Co$_2$Nb$_3$TaSi$_4$ [No. 8]
functional: PET-OMat-S (machine-learned potential)
G$_{VRH}$: 127.2 GPa
VRH Young's modulus: 316.0 GPa
ν$_H$: 0.242
isotropic aggregate V$_P$: 6.824 km/s
polycrystalline transverse sound velocity: 3.979 km/s
Θ$_D$ (elastic): 541.8 K

Sr2NiO4 [Fd-3m]
functional: SevenNet-l3i5 (machine-learned potential)
G$_{VRH}$: 29.26 GPa
VRH Young's modulus: 79.36 GPa
elastic tensor component C$_{11}$: 143.7 GPa
elastic tensor component C$_{12}$: 65.99 GPa
elastic tensor component C$_{44}$: 24.17 GPa
ν$_H$: 0.356

CaIn2Pb [P4/mmm]
functional: PET-MAD-S 1.6 (machine-learned potential)
G$_{VRH}$: 17.29 GPa
VRH Young's modulus: 45.31 GPa
elastic tensor component C$_{11}$: 60.96 GPa
elastic tensor component C$_{12}$: 26.88 GPa
elastic tensor component C$_{13}$: 30.51 GPa
elastic tensor component C$_{33}$: 60.01 GPa

ordered ZnGa$_{0.5}$Al$_{0.5}$ [No. 51]
functional: MACE-MPA-0 (machine-learned potential)
G$_{VRH}$: 6.45 GPa
VRH Young's modulus: 18.78 GPa
ν$_H$: 0.455
isotropic aggregate V$_P$: 3.696 km/s
polycrystalline transverse sound velocity: 1.058 km/s
Θ$_D$ (elastic): 141.4 K

Ti2GaAl3 [R-3m]
functional: PET-MAD-S 1.6 (machine-learned potential)
G$_{VRH}$: 91.02 GPa
VRH Young's modulus: 212.9 GPa
elastic tensor component C$_{11}$: 231.9 GPa
elastic tensor component C$_{12}$: 44.77 GPa
elastic tensor component C$_{13}$: 46.11 GPa
elastic tensor component C$_{33}$: 228.4 GPa

B1 USb
functional: r2SCAN
remark: doubtful
G$_{VRH}$: 30.02 GPa
VRH Young's modulus: 76.36 GPa
elastic tensor component C$_{11}$: 156.8 GPa
elastic tensor component C$_{12}$: 5.28 GPa
elastic tensor component C$_{44}$: 14.29 GPa
ν$_H$: 0.272

BiCsTe$_2$ [No. 160]
functional: PET-MAD-S 1.6 (machine-learned potential)
G$_{VRH}$: 12.76 GPa
VRH Young's modulus: 32.74 GPa
elastic tensor component C$_{11}$: 38.04 GPa
elastic tensor component C$_{12}$: 16.41 GPa
elastic tensor component C$_{13}$: 18.27 GPa
elastic tensor component C$_{33}$: 45.61 GPa

Al$_3$CuNiPtZr$_3$ [No. 174]
functional: EAM (force field)
G$_{VRH}$: 19.67 GPa
VRH Young's modulus: 55.76 GPa
elastic tensor component C$_{11}$: 128.0 GPa
elastic tensor component C$_{12}$: 94.19 GPa
elastic tensor component C$_{13}$: 119.3 GPa
elastic tensor component C$_{33}$: 142.3 GPa

Bi2OS2 [P4/nmm]
functional: vdW-DF-C09
G$_{VRH}$: 31.94 GPa
VRH Young's modulus: 83.24 GPa
elastic tensor component C$_{11}$: 138.6 GPa
elastic tensor component C$_{12}$: 78.05 GPa
elastic tensor component C$_{13}$: 40.00 GPa

Tl$_2$SCl$_4$Br$_2$ [No. 139]
functional: r2SCAN
G$_{VRH}$: 9.72 GPa
VRH Young's modulus: 25.02 GPa
elastic tensor component C$_{11}$: 33.71 GPa
elastic tensor component C$_{12}$: 9.93 GPa
elastic tensor component C$_{13}$: 14.95 GPa

SnPb$_7$Te$_8$ [No. 225]
functional: r2SCAN
G$_{VRH}$: 26.75 GPa
VRH Young's modulus: 66.30 GPa
elastic tensor component C$_{11}$: 115.7 GPa
elastic tensor component C$_{12}$: 5.78 GPa
elastic tensor component C$_{44}$: 15.77 GPa

Ag2TiCl6 [R-3], on the lattice of Ag2ZrCl6
functional: rev-vdW-DF2
G$_{VRH}$: 5.17 GPa
VRH Young's modulus: 13.85 GPa
elastic tensor component C$_{11}$: 20.04 GPa
elastic tensor component C$_{12}$: 12.36 GPa
elastic tensor component C$_{13}$: 8.65 GPa

ZnPtY$_2$ [No. 123], at the lattice parameters of Y$_2$NiZn
functional: SevenNet-l3i5 (machine-learned potential)
G$_{VRH}$: 25.14 GPa
VRH Young's modulus: 69.65 GPa
elastic tensor component C$_{11}$: 131.4 GPa
elastic tensor component C$_{12}$: 87.83 GPa
elastic tensor component C$_{13}$: 87.83 GPa
elastic tensor component C$_{33}$: 120.6 GPa

α-Ta2C [P-3m1]
functional: PET-MAD-S 1.6 (machine-learned potential)
G$_{VRH}$: 123.7 GPa
VRH Young's modulus: 317.9 GPa
elastic tensor component C$_{11}$: 430.1 GPa
elastic tensor component C$_{12}$: 138.9 GPa
elastic tensor component C$_{13}$: 156.3 GPa
elastic tensor component C$_{33}$: 461.6 GPa

AlCuCo$_2$ [No. 123]
functional: EAM (force field)
G$_{VRH}$: 35.55 GPa
VRH Young's modulus: 93.97 GPa
elastic tensor component C$_{11}$: 106.9 GPa
elastic tensor component C$_{12}$: 81.57 GPa
elastic tensor component C$_{13}$: 73.14 GPa
elastic tensor component C$_{33}$: 120.4 GPa

TaCoIrAl5 [Pmm2]
functional: MACE-MPA-0 (machine-learned potential)
G$_{VRH}$: 64.55 GPa
VRH Young's modulus: 171.0 GPa
ν$_H$: 0.324
isotropic aggregate V$_P$: 5.494 km/s
polycrystalline transverse sound velocity: 2.802 km/s
Θ$_D$ (elastic): 385.0 K